Calculated properties

Compound; System; Theory; Remark; Result
Mn substituting for Sc at the coincidence interface of Al3Sc(111) with Ta-terminated WC-type TaN(0001); substituting for Sc 3.6 Å from the interface plane, one solute atom per 0.87 nm², matched at 1:4 surface cells, rotated by 0°, TaN strained by -1.6% and -1.6%; r2SCAN; "not checked against measurements; an idealized interface, with no sites tried inside the TaN"; segregation energy from a substitutional site in bulk Al3Sc (negative if bound) 0.01 eV
Ti-for-Sc substitution at the CSL interface of Al3Sc(111) and N-terminated TiN(111); 0.87 nm² of interface per solute atom, surface cell ratio 1:4, relative rotation 0°, residual TiN strain -3.4% / -3.4%; PBEsol; "not checked against measurements; an idealized interface, with no sites tried inside the TiN"; segregation energy from a substitutional site in bulk Al3Sc (negative if bound) (most stable site) -0.07 eV
Mn substituting for Sc at the Σ11 (113)[1-10] symmetric tilt grain boundary in L12 Al3Sc; substituting on the most compressed Sc site, one solute atom per 1.11 nm²; r2SCAN; not checked against measurements; segregation energy from a substitutional site in bulk Al3Sc (negative if bound) -0.04 eV
Ru substitution for Sc at the coincidence-lattice interface between Al3Sc(111) and O-terminated α-quartz SiO2(0001); 0.87 nm² of interface per solute atom, surface cell ratio 3:4, relative rotation 30°, residual SiO2 strain 1.7% / 1.7%; PBEsol; "not checked against measurements; an idealized interface, with no sites tried inside the SiO2; the partner has distorted; a lower structure may exist; the solute relaxes over 1 Å off that site"; segregation energy from a substitutional site in bulk Al3Sc (negative if bound) (most stable site) -0.79 eV